First-principles data

Q: What does r2SCAN+rVV10 give for Ca4Se3 in Pm-3m?
A: The crystal density is 3.26 g/cm^3, the formation energy ΔEcp relative to the most competing phases is 82 meV/atom and the cohesive energy is 4.34 eV/atom.

Task: estimate the r2SCAN+rVV10 result for BiIn2P in I-42d.
Answer: crystal density 6.29 g/cm^3, formation energy ΔEcp relative to the most competing phases 37 meV/atom, cohesive energy 3.01 eV/atom and D(EF) 0.00 per eV per atom